- ScHfIrPd in F-43m, (110) surface, 11.5 Å film: MVS near-Fermi-level density of states (DOS, window half-width ≈ 0.2 eV) 0.563 states/eV per atom
- PdNi3 in R-3m, (11-20) surface, 6.4 Å film: r²SCAN near-Fermi-level density of states (DOS, window half-width ≈ 0.2 eV) 1.137 states/eV per atom, spin polarisation in the vicinity of the Fermi level -75.31 %, maximum site-projected spin moment 0.966 μ_B
- cubic TiNb2V in F-43m, #216: r²SCAN (remark: doubtful: the cells may be in different spin or electronic states, so their differences needn't come from the stated change) near-Fermi-level density of states (DOS, window half-width ≈ 0.2 eV) 1.845 states/eV per atom
- tetragonal ordered Hf0.8Zr0.2Co in P4/mmm, #123, (110) surface, 8.8 Å film: r2SCAN+rVV10 near-Fermi-level density of states (DOS, window half-width ≈ 0.2 eV) 0.630 states/eV per atom, spin polarisation in the vicinity of the Fermi level 4.92 %, maximum site-projected spin moment 1.405 μ_B
- orthorhombic MoPt2 in Immm, #71, (001) surface, 16.5 Å film: optB88-vdW near-Fermi-level density of states (DOS, window half-width ≈ 0.2 eV) 0.808 states/eV per atom
- orthorhombic Ca2ScO3 in Immm, #71, (001) surface, 9.9 Å film: PBEsol near-Fermi-level density of states (DOS, window half-width ≈ 0.2 eV) 0.326 states/eV per atom
- monoclinic Ti7Mn2 in C2/m, #12: r²SCAN near-Fermi-level density of states (DOS, window half-width ≈ 0.2 eV) 0.906 states/eV per atom
- hexagonal TiIrGe in P-6m2, #187: WC near-Fermi-level density of states (DOS, window half-width ≈ 0.2 eV) 0.680 states/eV per atom, average Fermi velocity 4.149 10⁵ m/s
- rhombohedral KTiS2 in R3m, #160: LDA near-Fermi-level density of states (DOS, window half-width ≈ 0.2 eV) 0.748 states/eV per atom, average Fermi velocity 2.595 10⁵ m/s
- cubic Cu3Ge in Pm-3m, #221, (111) surface, 14.8 Å film: r²SCAN near-Fermi-level density of states (DOS, window half-width ≈ 0.2 eV) 0.311 states/eV per atom
- tetragonal CaZnPtGe2 in I-4m2, #119, (100) surface, 4.2 Å film: PBEsol (remark: doubtful) near-Fermi-level density of states (DOS, window half-width ≈ 0.2 eV) 0.401 states/eV per atom
- Cu4Al3 in R3m, (11-20) surface, 6.8 Å film: HSE06 near-Fermi-level density of states (DOS, window half-width ≈ 0.2 eV) 0.227 states/eV per atom
- monoclinic ordered TiS0.5Te1.5 in Pm, #6, 2D sheet, 1 layer: rVV10 near-Fermi-level density of states (DOS, window half-width ≈ 0.2 eV) 0.411 states/eV per atom
- tetragonal Zr3Mn2Zn in P4/mmm, #123, (110) surface, 9.0 Å film: r²SCAN near-Fermi-level density of states (DOS, window half-width ≈ 0.2 eV) 0.847 states/eV per atom, spin polarisation in the vicinity of the Fermi level -42.31 %, maximum site-projected spin moment 3.187 μ_B
- MgSc3In2, (10-10)-cut slab, about 9 Å thick ({211} on the underlying cubic axes), with Pb for the outermost In: PBEsol near-Fermi-level density of states (DOS, window half-width ≈ 0.2 eV) 1.075 states/eV per atom
- cubic ScTiCo2 in Fm-3m, #225: LDA near-Fermi-level density of states (DOS, window half-width ≈ 0.2 eV) 1.020 states/eV per atom, average Fermi velocity 2.988 10⁵ m/s, maximum site-projected spin moment 0.000 μ_B
- hexagonal MgYAu2 in P63/mmc, #194, (10-10) surface, 8.0 Å film: r2SCAN+SOC (remark: doubtful) near-Fermi-level density of states (DOS, window half-width ≈ 0.2 eV) 0.649 states/eV per atom
- tetragonal Ca6AuAg in I4/mmm, #139, (100) surface, 5.2 Å film: PBEsol near-Fermi-level density of states (DOS, window half-width ≈ 0.2 eV) 1.054 states/eV per atom
- tetragonal NbIr5Ga4 in P4/mmm, #123, (110) surface, 4.2 Å film: r²SCAN near-Fermi-level density of states (DOS, window half-width ≈ 0.2 eV) 0.847 states/eV per atom
- monoclinic Ta3Mo in P21/m, #11: OFR2 near-Fermi-level density of states (DOS, window half-width ≈ 0.2 eV) 0.917 states/eV per atom
- VHf3NbC5, (010)-cut slab, about 9 Å thick (on the ordered crystal's own axes), with Ti for the outermost Nb: HISS near-Fermi-level density of states (DOS, window half-width ≈ 0.2 eV) 0.195 states/eV per atom
- Pt4NiCu5, (100)-cut slab, about 13 Å thick (on the ordered crystal's own axes): PBEsol near-Fermi-level density of states (DOS, window half-width ≈ 0.2 eV) 0.875 states/eV per atom, spin polarisation in the vicinity of the Fermi level -20.97 %, maximum site-projected spin moment 0.653 μ_B
- CsCl-type LaAg in Pm-3m, (110) surface, 13.3 Å film: PBEsol near-Fermi-level density of states (DOS, window half-width ≈ 0.2 eV) 1.176 states/eV per atom
- orthorhombic YRhGe in Pnma, #62, (110) surface, 5.4 Å film: r²SCAN near-Fermi-level density of states (DOS, window half-width ≈ 0.2 eV) 0.579 states/eV per atom